Formula  Symmetry  System  Method  Remark  Result
Ti2CN  I41/amd  Bi on the Ti site, atomically ordered alloy  r2SCAN  -  Bader charge of Bi 1.59 e; magnetic moment of Bi 0 μB; relaxation volume 13.3 Å³; shortest Bi-C distance 2.25 Å; shortest Bi-N distance 2.27 Å
bismuth interstitial in amorphous TaB2  -  optimized from starting points in the largest free-volume pockets, avg. over sites  r2SCAN  a learned potential made the glass  Bader charge of Bi (at the easiest hop's saddle) -0.01 e; Bader volume of Bi (at the easiest hop's saddle) 20.2 Å³; magnetic moment of Bi (at the easiest hop's saddle) 0 μB; distance from Bi to its nearest atom (at the easiest hop's saddle) 2.22 Å
molybdenum (Mo)  Im-3m  Bi diffusion via vacancies, substitutional on the Mo site, paired with V_Mo  r2SCAN  -  Bader charge of Bi (in the lowest state) -0.33 e; magnetic moment of Bi (in the lowest state) 0 μB; relaxation volume (in the lowest state) 0.6 Å³; shortest Bi-Mo distance (in the lowest state) 2.76 Å
Ni2Al3  P-3m1  Bi diffusion via vacancies, substitutional on the Al site, paired with V_Al  r2SCAN  -  Bader charge of Bi (at the transition state) -0.27 e; magnetic moment of Bi (at the transition state) 0 μB; relaxation volume (at the transition state) 8.2 Å³; shortest Bi-Ni distance (at the transition state) 2.49 Å; shortest Bi-Al distance (at the transition state) 2.86 Å
bismuth interstitial in amorphous Ta50C25N25  -  optimized from starting points in the largest free-volume pockets, avg. over sites  r2SCAN  a learned potential made the glass  Bader charge of Bi (at the easiest hop's saddle) -0.21 e; Bader volume of Bi (at the easiest hop's saddle) 24.0 Å³; magnetic moment of Bi (at the easiest hop's saddle) 0 μB; distance from Bi to its nearest atom (at the easiest hop's saddle) 2.51 Å
substitutional Bi on the Ti site in amorphous TiSi  -  sample mean, one value per site  r2SCAN  a learned potential made the glass  Bader charge of Bi -0.26 e; Bader volume of Bi 23.4 Å³; magnetic moment of Bi 0 μB; distance from Bi to its nearest atom 2.72 Å